DFT results

1. molybdenum diphosphide (MoP2) (Cmc2_1), +1.5% uniaxial strain along [100], other dimensions held: PET-OMAD-S (machine-learned potential) strain energy Es 2.527 meV/atom, σ_uniaxial (tensile > 0) 3.724 GPa
2. Ni2Cu4Al9 (P-3m1): r²SCAN mean density of states in a window of roughly ±0.4 eV centred on EF 0.218 states/eV per atom